GaO₃H₃ (#148)
functional: HSE06
theoretical minimum direct band gap: 6.22 eV
theoretical band-gap energy (incl. SOC): 6.14 eV